{"formula": "theta-aluminum oxide", "case": "vacancy–hafnium defect pair (V_O–Hf_Al), charge 0, spin 1/2, on the Al site with 6 O at a mean 1.93 Å and the O site with 3 Al at a mean 1.79 Å, about Cs symmetry, nucleus: O with 3 Al at 1.78 to 1.87 Å, 3.95 Å from the atom with the most spin, mean of 2 alike", "xc": "DD-PBE0 on HSE06 geometries", "isotropic ¹⁷O HFCC [MHz]": 1.01, "electron–nuclear dipolar coupling constant T for ¹⁷O (A∥ = A_iso + 2T) [MHz]": -0.97, "¹⁷O C_Q [MHz]": 2.86, "∫(ρ↑ − ρ↓) dV over the atom's Voronoi cell [electrons]": 0.001}